r2SCAN meta-GGA run on monoclinic Y3In5S12 (P21/m) finished: shear modulus = 26.7 GPa, Young's modulus = 70.4 GPa, Poisson ratio = 0.32, density = 4.51 g/cm³, hydrostatic bulk modulus = 62.4 GPa, universal anisotropy index = 1.0
r2SCAN meta-GGA run on cubic InRh4S8 (F-43m) finished: reflectance (450 nm) = 41 %, reflectance (550 nm) = 41 %, reflectance (633 nm) = 36 %, reflectance (650 nm) = 36 %
r2SCAN meta-GGA run on rhombohedral SrCa2Mg2In2 (R-3m) finished: states at the Fermi level = 0.25 per eV per atom
r2SCAN meta-GGA run on monoclinic TlZrS2F (P21/m) finished: formation energy = -1.97 eV per atom